{"formula": "clean Si(001)-2×1 with rebonded SB steps", "case": "reaction PH3(g) → PH2* + H* (dissociative adsorption) at two neighbouring rebonded atoms at a step's foot (bare Si and bare Si), 4.73 nm² cell", "xc": "rev-vdW-DF2//r2SCAN+rVV10", "remark": "not checked against measurements; a structure isn't fully relaxed; its electronic state is in doubt; other bonds change too; the steps were kept buckled, though a level form with spins is lower in some methods", "ΔE_rxn from the separated reactants to the product [eV]": -2.29}
{"formula": "GaAs", "case": "interstitial H (H(i)), in its lowest form at each charge", "xc": "HSE06", "(+/-) transition level above the valence band [eV]": 0.93, "shift per unit pressure of the (+1/-1) defect level measured from the valence band edge, ET − EV [meV/GPa]": -31, "∂(E_CBM − ε(+1/-1))/∂P [meV/GPa]": 149}
{"formula": "low-density amorphous InGaZnO4 (mass density 5.24 g/cm³) containing an H_i defect", "case": "charge -1, with H bonded to Ga at 1.61 Å, Ga at 1.79 Å, and 2.26 Å from the nearest O", "xc": "r2SCAN", "remark": "a learned potential made the glass; this method's wavenumbers just missed their lab check", "wavenumber of the stiffest harmonic H mode [cm^-1]": 1733, "Bader atomic charge of H [e]": -0.44}
{"formula": "neutral complex [SiF(OH)3] in water", "case": "tetrahedral, singlet", "xc": "ωB97M-V/SMD//B3LYP-D4 with no outer waters", "Wiberg index W_Si–F": 0.62, "WBO(Si–OH)": 0.77}